Compound  Symmetry  System  Theory  Remark  Result
Zr3TiO8  C222  -  hybrid DFT (HSE06)  -  calculated minimum direct band gap 4.586 eV
rhombohedral CdHgSSe  R3m  -3% biaxial strain in the (0001) plane  DFT-PBEsol  without LO-TO splitting  maximum zone-center phonon frequency (no LO-TO splitting) 268 cm⁻¹